Computed values

Crystal; Space group; Case; Method; Remark; Result
ZnCdMg₆O₈; C2/m, monoclinic; neutral fluorine in an interstitial position, 32-atom cell; DFT-r2SCAN; -; "net spin magnetisation per cell 1 μ_B; highest spin moment of any atom 0.519 μ_B"
ZnCd₃S₃Te; Cm, monoclinic; manganese incorporated on the zinc sublattice, 1 in 4; DFT-r2SCAN; -; "net spin magnetisation per cell 5 μ_B; highest spin moment of any atom 4.393 μ_B"
VCs₂F₆; Fm-3m, cubic; antimony incorporated on the vanadium sublattice, 1 in 4; BEEF-vdW; -; "net spin magnetisation per cell 4 μ_B; highest spin moment of any atom 1.254 μ_B"
NbLaMg₂N₄; Pmn2₁, orthorhombic; selenium incorporated on the nitrogen sublattice (site 3 of 3), 1 in 16; DFT-r2SCAN; -; "net spin magnetisation per cell 1 μ_B; highest spin moment of any atom 0.243 μ_B"
VZr₃N₄; R-3m, rhombohedral; cobalt incorporated on the vanadium sublattice, 1 in 4; DFT-HSE06; -; "net spin magnetisation per cell 8.405 μ_B; highest spin moment of any atom 2.234 μ_B"
ZrTi3V2C6; C2/m; Fe substituting for V, 1 in 6; DFT-HSE06; doubtful; net spin magnetisation per cell 4.108 μ_B
gamma-TeO₂; -; gallium incorporated on the tellurium sublattice, 1 in 8; r²SCAN+D3(BJ)-ATM; -; "net spin magnetisation per cell 1 μ_B; highest spin moment of any atom 0.166 μ_B"
Al₆BAs₇; R3m, rhombohedral; lead incorporated on the aluminum sublattice (site 2 of 6), 1 in 24; DFT-r2SCAN; doubtful: the moment doesn't fit the electron count, so bands are partly filled on this k-mesh; "net spin magnetisation per cell 0.556 μ_B; highest spin moment of any atom 0.076 μ_B"
Ni₉Pd₂Co; P4/mmm, tetragonal; neutral nickel vacancy defect (site 2 of 4), 48-atom cell; DFT-r2SCAN; doubtful; net spin magnetisation per cell 38.03 μ_B
CuNa₅O₂Te; P4/mmm, tetragonal; iodine incorporated on the tellurium sublattice, 1 in 4; r²SCAN+D3(BJ); -; "net spin magnetisation per cell 1 μ_B; highest spin moment of any atom 0.020 μ_B"
Sn₂Ge₉Si; P3m1, trigonal; gallium incorporated on the germanium sublattice (site 7 of 9), 1 in 36; r²SCAN+rVV10; doubtful; "net spin magnetisation per cell 0.000 μ_B; highest spin moment of any atom 0.000 μ_B"
Zn5SSe3Te; R3m; As substituting for S, 1 in 4; r²SCAN+D4; doubtful; "net spin magnetisation per cell 0.482 μ_B; highest spin moment of any atom 0.057 μ_B"
Mg3BN3; P63/mmc; Hf substituting for Mg (3-fold site), 1 in 18; DFT-r2SCAN; doubtful; "net spin magnetisation per cell 0.250 μ_B; highest spin moment of any atom 0.034 μ_B"
ferroelectric TaLiO₃; -; scandium incorporated on the lithium sublattice, 1 in 8; DFT-PBEsol; doubtful; "net spin magnetisation per cell 0.194 μ_B; highest spin moment of any atom 0.021 μ_B"
3R-GaCuO₂; -; palladium incorporated on the copper sublattice, 7.69% Pd; DFT-r2SCAN; -; "net spin magnetisation per cell 1 μ_B; highest spin moment of any atom 0.347 μ_B"
Cu2MnSiSe4; I-42m; B substituting for Si, 1 in 4; DFT-PBEsol; -; "net spin magnetisation per cell 19 μ_B; highest spin moment of any atom 4.121 μ_B"